{"formula": "hexagonal Rh6HfSiP3", "sg": "P-6", "case": "neutral phosphorus vacancy, 33 atoms/cell", "xc": "r2SCAN+SOC", "average DOS within approximately ±0.4 eV of the Fermi level [states/eV per atom]": 0.473}
{"formula": "Co2PtSi2", "sg": "P4/mbm", "case": "(100) surface, 9.9 Å film", "xc": "DFT-PBEsol", "net spin moment [μB/atom]": 0.11}
{"formula": "Ti5Si3", "sg": "P63/mcm", "xc": "rSCAN", "average DOS within approximately ±0.4 eV of the Fermi level [states/eV per atom]": 0.651}
{"formula": "tetragonal Au2SrBaP2", "sg": "I-4m2", "xc": "DFT-HSE06", "calculated bandgap energy [eV]": 0.00}
{"formula": "monoclinic ScYLi2Se4", "sg": "P2/m", "case": "neutral yttrium on the lithium site (site 2 of 2), 32-atom cell, chemical potentials of the pure elements", "xc": "BLYP", "remark": "doubtful: it includes the strain energy of another functional's geometry", "energy of formation [eV]": -0.12}
{"formula": "monoclinic TaBa2Li3N4", "sg": "C2/c", "xc": "DFT (LDA)", "remark": "doubtful: it includes the strain energy of another functional's geometry", "ΔH_f [eV per atom]": -1.34}
{"formula": "trigonal NbTaHfC3", "sg": "P3m1", "case": "boron dopant on a carbon site (site 5 of 6), substitution level 1/24", "xc": "DFT-r2SCAN", "remark": "doubtful: the result may have an error that comes from the set-up or the analysis", "average bond length at the dopant site (6 nearest neighbors) [angstrom]": 2.315}
{"formula": "orthorhombic Al3InAs2Sb2", "sg": "Cmm2", "case": "neutral arsenic vacancy, 32 atoms/cell", "xc": "DFT-HSE06", "calculated largest gap near E_F [eV]": 0.393, "calculated energy gap between occupied and unoccupied states [eV]": 0.000}